Calculated properties

InGaZnO4 in a low-density amorphous state at 5.24 g/cm³, O atom (bonded to 2 Ga and 1 Zn; 3.87 Å from the defect) at an O vacancy holding one H (charge -1; as H on metal; the missing O was bonded to 2 In and 1 Zn; nearest metals In at 1.6 Å, In at 1.8 Å, Zn at 2.2 Å, Zn at 2.6 Å and In at 3.4 Å) by LAK on r2SCAN geometries (remark: such values missed their lab check; a learned potential made the glass; metals trap two of the electrons, and in HSE06 such forms are almost never as stable as charge +1; the sign means little, as η is near 1) -> C_Q (e²qQ/h) of ¹⁷O -3.68 MHz
Re single atom on freestanding graphene with a V6 hole (one C6 ring removed) edged by 6 substitutional O atoms, at the transition state for passing through by r2SCAN+rVV10 -> magnitude of z relative to the sheet midplane 0.00 Å, electrons lost by Re according to Bader charge analysis 0.46 e, nearest-neighbour Re–O distance 2.83 Å, energy cost of deforming the sheet 0.03 eV
Si(100)-(2×1), with one OH and one H on each dimer, and every OH on the same side of the row, band of the Si-H stretch of SiH bonded to three Si (2 modes per cell) at the reacting site after the step O-H* + MoO2Cl2 → O-MoO2Cl* + HCl, 1.2 nm² cell by DFT (PBEsol) (remark: the product may have lower forms) -> average bond length for the stretching mode 1.504 Å
α-cristobalite SiO2(101) with 4.9 single silanols per nm², In atom (in C2H6InO3; bonded to 2 O and C, and to 2 O of the surface) of the adsorbed product of the step O-InMe2* + O3 → O-InMe(OOOMe)* (earlier: InMe3 binds at O-H and loses Me as CH4), coverage 0.61 per nm² by HSE06 ΔSCF on r2SCAN+rVV10 geometries (remark: its lab check passed, but had no case like this; its calibration, in a metal, may not carry over; the product may have lower forms) -> In 3d5/2 core ionization energy (relative to the vacuum level of the surface with no adsorbate, calibrated using one experimental peak) 451.05 eV
gaseous GeHF3, name: trifluorogermane by ωB97X-D3(BJ) -> internuclear separation R(Ge–H) 1.513 Å, center-to-ligand Ge-F separation 1.711 Å, ∠F–Ge–F 106 °, angle subtended at Ge by F and H 112 °
TaBr5 + SiF2 → Ta(SiBrF2)Br4 (insertion, gas phase) by ωB97M-V//ωB97X-D3(BJ) (remark: this method missed its lab check on transition metals' reaction enthalpies) -> ΔrH(298 K) -104.9 kJ/mol, reaction Gibbs energy ΔrG at 100 °C and 1 bar -40.5 kJ/mol, reaction Gibbs energy ΔrG at 200 °C and 1 bar -22.6 kJ/mol, reaction Gibbs energy ΔrG at 300 °C and 1 bar -4.7 kJ/mol, reaction Gibbs energy ΔrG at 400 °C and 1 bar 13.0 kJ/mol
non-crystalline In-Ga oxide of metal composition In:Ga = 3:1, O atom (bonded to 4 In; to 3 In without the defect; 2.98 Å from the defect) at interstitial H (charge -1; as H on metal; nearest metals In at 1.8 Å, In at 1.9 Å, Ga at 3.1 Å, In at 3.2 Å and In at 3.4 Å) by DFT (r2SCAN) (remark: not checked against measurements; a learned potential made the glass; usually not the lowest form at this charge; includes a lasting rearrangement of the glass; without the cell's charged background, about 0.2 eV higher per unit of positive charge; with the core hole its sign may differ) -> initial-state O 1s core-level binding energy shift relative to the O average in the defect-free film 0.43 eV, initial-state contribution to the O 1s binding energy shift, referenced to the same atom with no defect present 0.64 eV
H-adsorbed Rh(111) (θ = 16.1 H/nm², initially adsorbate-free surface), 0.75 nm² cell by r2SCAN+rVV10 (remark: r2SCAN+rVV10's magnetism here may be an artefact; this method missed its lab check on level shifts) -> work function (WF) 5.27 eV, work function change upon surface modification 0.03 eV
wurtzite BeO with Zn on 50% of the cation sites, stress-free, one quasi-random Be24Zn24O48 cell by hybrid DFT (HSE06) (remark: not checked against measurements) -> square of the thickness-mode electromechanical coupling factor kt 4.4 %
AlN(0001) surface terminated by NH2 on three quarters of the top Al and by NH3 on the remaining quarter, reaction N-H* + MoCp2H2 → N-MoH(C5H5)2* + H2 (MoCp2H2 = bis(cyclopentadienyl)dihydridomolybdenum), 1.00 nm² cell, gas at 10 Pa by transition-state theory on r2SCAN+rVV10 (remark: this method missed its lab check on sticking probabilities; a higher saddle may lie on the way; an upper limit; the polar slab has an unscreened field; with estimated vibrations) -> log₁₀ of the Arrhenius prefactor for the surface reaction starting from the adsorbed state, in s⁻¹, at 250 °C 12.5, lg(k/s⁻¹) for the reaction starting from the adsorbed state, 250 °C -21.8
wurtzite gallium nitride (P6_3mc), complex formed by a phosphorus substitutional on nitrogen and an oxygen substitutional on nitrogen (P_N–O_N), charge +1, atom: Ga with 2 N at 1.91 Å, 1 O at 2.02 Å and 1 P at 2.20 Å, 2.0 Å from the defect by DFT (r2SCAN) -> net Bader charge on Ga in the ground state 1.47 e, shift in the QTAIM atomic charge of Ga from its value in the defect-free crystal -0.14 e
PPd5Zn (P4/mmm) by DFT (r2SCAN) (remark: not checked against measurements) -> open-sheet share of the Fermi surface area 71 %, closed hole pocket share of the Fermi surface area 24 %, fraction of the total Fermi surface area in closed electron pockets 4 %
BLuNi4 (P6/mmm) by r2SCAN + Boltzmann transport (remark: this method missed its lab check) -> electron-phonon resistivity at 373 K along [100] 34.2 micro-ohm cm, c-axis phonon-limited resistivity at 373 K 13.1 micro-ohm cm, average electrical resistivity over crystal directions at 373 K, phonon scattering only 22.3 micro-ohm cm
Ge (Fd-3m), interstitial Ar at the intrinsic stacking fault on (111), charge 0, relative to its lowest site in the bulk by PBEsol on rescaled r2SCAN geometries (VASP) (remark: not checked against measurements) -> E_site at d = 1.6 Å from the fault center (next to 6 Ge) -1.275 eV
AlMe3 adsorbed on aminated monoclinic HfO2(001), with 3.8 bridging NH2 and 3.8 bridging OH per nm², coverage 0.95 per nm², intact by ωB97M-V//r2SCAN+rVV10 (remark: not checked against measurements; counts from the monomer, though the vapour can be largely dimers; the surface is metastable, as it has a lower form) -> electronic adsorption energy ΔE_ads, exothermic negative -1.66 eV
gaseous AlH2(SiH3), name: dihydrido(silyl)aluminium by binary-encounter-Bethe (BEB) theory on Hartree-Fock orbitals with an ωB97M-V threshold (remark: not checked against measurements) -> maximum total EI cross section 8.79 Å², electron energy at the ionization cross section maximum 56 eV